DFT results

Calculations on HfB2O5 [P21/c, monoclinic] with r2SCAN0 yield a calculated Eg (direct) of 7.59 eV. Calculations on PbCl2-type ThS2 [Pnma] with optB88-vdW yield a calculated Eg (direct) of 1.05 eV.